DFT results

Within HSE, Cl at an O vacancy near the interface of a HfO₂/SiO₂ stack on Si(001) (0.1 Å from the upper (001) face of Si, interface 1, into amorphous SiO₂) (remark: one site in one model; the passivant doesn't stay bonded at the defect; its depth differs with its charge; not checked against measurements) is found to have a reaction energy ΔE for passivation with a reservoir of Cl₂ molecules (Fermi level in the middle of the silicon band gap, negative when exothermic) of -2.56 eV and an energy of the passivation reaction consuming HCl and liberating 1/2 H₂, for a Fermi level in the middle of the Si gap (negative values exothermic) of -1.58 eV.